Calculated properties

Crystal  System  Theory  Remark  Result
amorphous SiO2 with 4.1 OH/nm²  reaction [C4H10O3P]* + Mo(cht)(CO)3 → [C4H10O3P]Mo(cht)(CO)2* + CO (Mo(cht)(CO)3 = tricarbonyl(cycloheptatriene)molybdenum) at a full inhibitor layer of butylphosphonic acid (bound by BuPO3H2 + OH* → PC4H10O3* + H2O; 3.4 per nm²), less one molecule per cell,, 1.45 nm² cell  optB88-vdW//r2SCAN+rVV10  not checked against measurements; one patch of a glass that a learned potential made; the separated products may be too high; the slab has a lower form  reaction energy between isolated reactants and isolated products 0.19 eV
the reaction CH2C(O)CHNCH2O* → CH2NCHC(CH2)O* + O* on Cu(111)  -  optB88-vdW//rev-vdW-DF2  not checked against measurements  reaction energy at infinite separation of the adsorbed species 0.68 eV
reaction Ta((CH3)3CN)(N(CH3)2)2* → Ta(N(CH3)2)2* + (CH3)3CN* on Si-terminated TaSi2(10-12)  -  RPBE//rev-vdW-DF2  this method puts whole depositions too far uphill  reaction energy at infinite separation of the adsorbed species -0.40 eV
reaction cyclo[CH2CH2CH2CHCH]* → cyclo[CH2CH2CHCHCH]* + H* on Al-terminated γ-TiAl(110)  -  RPBE//rev-vdW-DF2  not checked against measurements  reaction energy at infinite separation of the adsorbed species 0.21 eV
AlH2(N(CH3)2)* → AlH(N(CH3)2)* + H* on Al/Ni-terminated NiAl(110)  -  RPBE//rev-vdW-DF2  this method puts whole depositions too far uphill  reaction energy at infinite separation of the adsorbed species -0.06 eV
Al(C2H5)3I* fragmentation step giving Al(C2H5)2I* + C2H5* on a θ-CuAl2(001) slab terminated by Al  -  r2SCAN+rVV10//rev-vdW-DF2  this method puts whole depositions too far uphill  reaction energy at infinite separation of the adsorbed species -0.51 eV
CH3N(C)CH2CH* → CH3N(C)CH2C* + H* on Al/Co-terminated CoAl(110)  -  rev-vdW-DF2  not checked against measurements; the program warned about an electronic state  reaction energy at infinite separation of the adsorbed species -0.66 eV
TiN(111), with a full layer of O in the places of the next N, and H on one O in three  reaction O-H* + Hf(NMe2)4 → O-Hf(NMe2)3* + HNMe2 (with further changes of bonds; Hf(NMe2)4 = tetrakis(dimethylamido)hafnium), 0.93 nm² cell  rev-vdW-DF2//r2SCAN+rVV10  not checked against measurements; other bonds change too; the gaseous product is hardly bound there  E(adsorbed products) − E(separated reactants) -2.70 eV
splitting of adsorbed CHCHCH into adsorbed CHCCH and one hydrogen adatom on the silicon-terminated (10-11) plane of hexagonal MoSi2  -  RPBE//rev-vdW-DF2  not checked against measurements  reaction energy at infinite separation of the adsorbed species 0.13 eV
reaction NH* → H* + N* on Si-terminated ZrSi2(021) (axes c < a < b)  -  RPBE//rev-vdW-DF2  not checked against measurements  reaction energy at infinite separation of the adsorbed species 0.13 eV
H-covered Si(001)-2×1, with its top two layers of Ge  reaction H* + H* → H2(g) (recombinative desorption; both atoms leave one Ge atom) with both atoms from the first of two neighbouring top atoms that aren't dimerised (GeH-H and GeH-H), 2.36 nm² cell  ωB97M-V//r2SCAN+rVV10  not checked against measurements  reaction energy including product desorption 1.03 eV; reaction energy to the adsorbed products, before desorption 1.20 eV
trigonally bonded (sp²) a-BN  reaction B-N + NH3 → B-NH2 + H-N of one molecule with one B-N bond, at one 1.47 Å bond picked as typical, with the attacked B bonded to 3 N, and the leaving N to 3 B at angles of 110° and 122° to the bond  r2SCAN on r2SCAN+rVV10 geometries  the same calculation in r2SCAN+rVV10 missed its lab check on reaction energies; the glass is a bond-switching model; other bonds change too; the attacked bond doesn't fully break  energy of the product minus that of the free molecule plus the empty glass 0.84 eV
bare Ru(0001)  reaction TaCl5 → TaCl4* + Cl* at a full inhibitor layer of aniline (bound by aniline → C6H6N* + ½ H2; 1.9 per nm²), 1.57 nm² cell  r2SCAN+rVV10  not checked against measurements; the inhibitors move aside, over an unknown barrier  E(adsorbed products) − E(separated reactants) -2.91 eV
the reaction CH3OH* → CH3* + OH* on Mo(110)  -  optB88-vdW//rev-vdW-DF2  not checked against measurements  reaction energy at infinite separation of the adsorbed species -1.91 eV
CH2C* → CHC* + H* on the Si-terminated Mo3Si(110) surface  -  rev-vdW-DF2  not checked against measurements  reaction energy at infinite separation of the adsorbed species 0.57 eV
reaction Si2H6* + Br* → SiH3SiH2* + HBr* on Si-terminated C54-TiSi2(111) precovered with 8.8 Br per nm²  1.36 nm² cell  r2SCAN+rVV10//rev-vdW-DF2  not checked against measurements; the surface itself rearranges; an adsorbed state may be short-lived; the layer rearranges into a higher form than its reference, and a lower one may exist; the layer has a lower arrangement that the search missed; the search may have missed a lower arrangement of the layer; may include a further rebuilding of the surface; the layer is metastable  reaction energy at infinite separation of the adsorbed species 1.40 eV
AlBr2Cl* → AlBrCl* + Br* on Al/Sc-terminated Al3Sc(111)  -  r2SCAN+rVV10//rev-vdW-DF2  this method puts whole depositions too far uphill  reaction energy at infinite separation of the adsorbed species -0.23 eV
N loss from adsorbed MoNF2 to give MoF2* and N* on β-Mo2N(001) with Mo/N termination  -  rev-vdW-DF2  this method puts whole depositions too far uphill  reaction energy at infinite separation of the adsorbed species -0.02 eV
BBB* → B2* + B* on Al/Rh-terminated RhAl(110)  -  optB88-vdW//rev-vdW-DF2  not checked against measurements  reaction energy at infinite separation of the adsorbed species 0.54 eV
pristine Co(0001)  reaction Ru(EtCp)2 → C14H17Ru* + H* (by C-H scission; Ru(EtCp)2 = bis(ethylcyclopentadienyl)ruthenium) at a full inhibitor layer of ethanol (bound by EtOH → C2H5O* + ½ H2; 5.4 per nm²), 1.47 nm² cell  rev-vdW-DF2//r2SCAN+rVV10  not checked against measurements; a product has no bond to the surface, and might desorb; the inhibitors move aside, over an unknown barrier  E(adsorbed products) − E(separated reactants) 1.60 eV
loss of N(CH3)2 from surface-bound AlH2(N(CH3)2), giving AlH2* + N(CH3)2*, on Al/Ir-terminated IrAl(110)  -  RPBE//rev-vdW-DF2  this method puts whole depositions too far uphill; a bond is so stretched that an adsorbate may be little more than its pieces  reaction energy at infinite separation of the adsorbed species 1.20 eV
LaAlO3 (amorphous)  reaction La-O + HF → La-F + H-O of one molecule with one La-O bond, at one 2.5 Å bond picked as typical, with the attacked La bonded to 6 O, and the leaving O to 1 Al and 3 La at angles of 94°, 98° and 141° to the bond  r2SCAN+rVV10  this method missed its lab check on reaction energies; a learned potential made the glass; other bonds change too; the search is unsure in glasses with a metal; the molecule falls apart with no barrier  energy of the product minus that of the free molecule plus the empty glass -1.25 eV
fluorinated (-111) facet of m-HfO2 carrying 18.3 F per square nanometre  ligand transfer F* + SiCl4 → Cl* + SiFCl3, which hands Cl to a top Hf atom (originally bonded to 5 F and 3 O; already with 2 Cl in place of as many F; already 2.8 Å from its original site), 1.31 nm² cell  ωB97M-V//r2SCAN+rVV10  not checked against measurements; other bonds change too; the starting surface has a lower form; the surface is metastable, as it has a lower form  ΔE (separated reactants → separated products) -0.17 eV; reaction energy of the product desorption step 0.91 eV
Si(100)-(2×1), with one OH and one H on each dimer, and every OH on the same side of the row  reaction O-H* + O-Hf(NEtMe)3* → (O)2Hf(NEtMe)2* + HNEtMe (later ligand exchange; following O-H* + Hf(NEtMe)4 → O-Hf(NEtMe)3* + HNEtMe; the grafted Hf is bonded to one O of the surface), 1.18 nm² cell  ωB97M-V//r2SCAN+rVV10  not checked against measurements  reaction energy to separated products at the most favourable site found -0.12 eV